Simulation summary

Compound	Space group	Functional	Result
LaCuBN	P4/nmm	DFT-r2SCAN	mean La Bader volume 19.1 Å³; mean Cu Bader volume 13.0 Å³; mean B Bader volume 7.9 Å³; mean N Bader volume 14.5 Å³
Cs2CuAl3F12	R-3m	DFT-r2SCAN	mean Cs Bader volume 34.9 Å³; mean Cu Bader volume 12.8 Å³; mean Al Bader volume 3.0 Å³; mean F Bader volume 13.7 Å³
MgSnVCl6	P-31c	r²SCAN+U	mean Mg Bader volume 5.5 Å³; mean Sn Bader volume 22.8 Å³; mean V Bader volume 11.4 Å³; mean Cl Bader volume 30.2 Å³
HfZrTi	P-6m2	DFT-r2SCAN	mean Hf Bader volume 21.2 Å³; mean Zr Bader volume 24.0 Å³; mean Ti Bader volume 17.4 Å³
Sr6Ag2NS	P21/c	r²SCAN+rVV10	mean Sr Bader volume 23.4 Å³; mean Ag Bader volume 56.6 Å³; mean N Bader volume 22.7 Å³; mean S Bader volume 34.9 Å³
BaAt2	P-62m	r²SCAN+rVV10	mean Ba Bader volume 29.7 Å³; mean At Bader volume 52.3 Å³
SrCoCl4	I41/a	r²SCAN+U+rVV10	mean Sr Bader volume 18.2 Å³; mean Co Bader volume 12.2 Å³; mean Cl Bader volume 29.8 Å³
Ba2AuGe3	Fmmm	DFT-r2SCAN	mean Ba Bader volume 28.1 Å³; mean Au Bader volume 30.2 Å³; mean Ge Bader volume 26.9 Å³